a mean-field microkinetic model on rev-vdW-DF2 (worse than guessing on published processes) gives Mo thermal ALD on Mo(110) (precursor: Mo(allyl)Cp(CO)2, reactant: O₃) (doses: 10 Pa for 2 s then 100 Pa for 10 s, with 5 s purges) (remark: this model missed its lab check; the precursor already loosens a ligand as it lands; the model has no sink for the precursor's carbon, so any that stays limits growth; saturation is unsure, as dense layers rebuild the surface; self-limited growth, with solid MoO2 favoured) a net Mo growth per cycle (200 °C) of 1.5 atoms/nm² and a net Mo growth per cycle (300 °C) of 1.4 atoms/nm².